Computed values

Crystal & Space group & System & Functional & Remark & Result \\
\hline
strontium gold fluoride SrAuF$_4$ & #140 & Se substituting for F, 1 in 16 & r2SCAN meta-GGA & - & substitution energy E$_{sub}$ 3.23 eV \\
HfZr$_4$BN$_4$ & #8 & - & SCAN+rVV10 & doubtful: it includes the strain energy of another functional's geometry & energy relative to the composition-weighted average of Hf$_5$BN$_4$ and Zr$_5$BN$_4$ in their I4/m forms 1.917 meV atom⁻¹ \\
intermetallic WRh$_3$ & #194 & Mo substituting for W, 1 in 6 & DFT (PBEsol) & - & substitution energy E$_{sub}$ 0.11 eV \\
scandium nitride Sc$_2$N & #186 & (11$\bar{2}$0) slab, 8.0 Å film & r2SCAN meta-GGA & - & density of states within about 0.2 eV of the Fermi energy 0.902 states/eV per atom \\
RbSnCl2I & P-1 & - & HSE06 hybrid DFT & - & cell length a 6.363 Å; cell length b 7.245 Å; c lattice constant 8.711 Å \\
intermetallic NbRu$_2$NiAl$_2$(010) surface & #38 & 6.3 Å film & r2SCAN meta-GGA & - & vacuum work function 4.60 eV \\
Si$_2$GeSn & #24 & Ga substituting for Si (next to 2 Ge and 2 Si), 1 in 16 & r2SCAN meta-GGA & - & cell length a 5.755 Å; cell length b 5.757 Å; c lattice constant 11.68 Å; average distance from the dopant site to its 4 nearest neighbors 2.444 Å; relative change in mean atomic volume 0.443 % \\
Mg2C3 & C2/m & Au substituting for Mg, 1 in 16 & HSE06 hybrid DFT & - & calculated widest band gap in the vicinity of the Fermi level 1.272 eV \\
intermetallic FeCo$_8$Ni$_3$ & #162 & - & DFT (PBEsol) & - & ΔE$_f$ 0.01 eV/atom \\
TiIrCoAl & F-43m & Mn substituting for Ir, 1 in 8 & r2SCAN meta-GGA & doubtful & substitution energy E$_{sub}$ 2.12 eV \\
In3AlSb4 & P-1 & neutral H interstitial, 32-atom cell, from the pure elements & HSE06 hybrid DFT & doubtful: it includes the strain energy of another functional's geometry & formation enthalpy 0.76 eV \\
intermetallic Zr$_4$CoGa(101) surface & #124 & 8.3 Å film & vdW-DF-C09 & doubtful: it includes the strain energy of another functional's geometry & specific surface energy 2.13 J m⁻² \\
intermetallic SrCaGa$_4$ & #216 & Na substituting for Sr, 12.5% Na & r2SCAN meta-GGA & - & average distance from the dopant site to its 16 nearest neighbors 3.309 Å \\
intermetallic Mg$_3$Y$_4$Bi(11$\bar{2}$0) surface & #166 & 13.3 Å film & HSE12s & - & density of states within about 0.2 eV of the Fermi energy 0.806 states/eV per atom \\
In$_4$Al$_3$P$_4$As$_3$ & #8 & Sb substituting for P (site 3 of 4), 1 in 12 & r2SCAN meta-GGA & - & calculated widest band gap in the vicinity of the Fermi level 1.242 eV; calculated E$_{LUMO}$ − E$_{HOMO}$ 1.242 eV \\
BaCa2P2 & P-3m1 & neutral Ca vacancy, 45-atom cell & DFT-LDA & - & net magnetic moment of the simulation cell (spin only) 2 μ_B; maximum local spin moment 0.155 μ_B \\
Cu$_2$GeS$_2$Te & #44 & - & r2SCAN meta-GGA & - & volume 20.9 Å³/atom \\
intermetallic Ca$_2$PtAl$_3$ & #166 & neutral C interstitial, 24-atom cell & sX-LDA & - & density of states within about 0.4 eV of the Fermi energy 0.391 states/eV per atom \\
intermetallic Au$_5$Ag$_6$Sn(001) surface & #71 & 6.1 Å film & DFT (PBEsol) & - & vacuum work function 4.77 eV \\
Ga$_9$NAs$_8$ & #157 & neutral antisite As on the Ga sublattice (site 1 of 4), 36-atom cell, from the pure elements & optPBE-vdW & doubtful: it includes the strain energy of another functional's geometry & formation enthalpy 1.72 eV \\
strontium copper silicide SrCu$_2$Si$_2$ & #139 & (100) slab, 8.3 Å film & HSE06 hybrid DFT & - & density of states within about 0.2 eV of the Fermi energy 0.311 states/eV per atom \\
Zr$_4$InGeN$_2$(11$\bar{2}$0) surface & #187 & 8.1 Å film & DFT (PBEsol) & - & specific surface energy 1.86 J m⁻² \\
BaPd2Al5 & Immm & - & r2SCAN meta-GGA & - & ΔE$_f$ -0.64 eV/atom \\
L12 Fe$_3$Ni & - & - & EAM (force field) & - & volume 11.6 Å³/atom \\
HfPtSe$_3$Te & #8 & sheet, 1 layer & MACE-MPA-0 (machine-learned potential) & doubtful: it includes the strain energy of another functional's geometry & ΔE$_f$ -0.69 eV/atom \\
intermetallic Ta$_4$W & - & (100) film, about 7 Å thick ({210} on the underlying cubic axes) & HISS & - & vacuum work function 4.16 eV \\
hafnium tantalum vanadium carbide Hf$_2$Ta$_3$VC$_6$ & #156 & Ti substituting for Hf (site 2 of 2), 1 in 8 & HSE06 hybrid DFT & - & density of states within about 0.4 eV of the Fermi energy 0.218 states/eV per atom \\
Pt4CuSn & C2/m & - & HSE12s & - & calculated energy band gap 0.00 eV \\
intermetallic Pt$_7$Ag$_6$(10$\bar{1}$1) surface & #166 & 4.5 Å film & HSE06 hybrid DFT & - & calculated energy band gap 0.00 eV \\
intermetallic Mg$_3$HfZr$_{12}$ & #123 & neutral vacant Zr site (site 2 of 5), 32-atom cell & DFT (PBEsol) & - & density of states within about 0.4 eV of the Fermi energy 1.092 states/eV per atom \\
BiGaO3 & Pcca & Zn substituting for Bi, 1 in 8 & HSE06 hybrid DFT & doubtful: it includes the strain energy of another functional's geometry & substitution energy E$_{sub}$ 1.54 eV \\
ilmenite-type calcium tin oxide & - & Bi substituting for Sn, 1 in 8 & DFT (PBEsol) & - & net magnetic moment of the simulation cell (spin only) 1 μ_B; maximum local spin moment 0.154 μ_B \\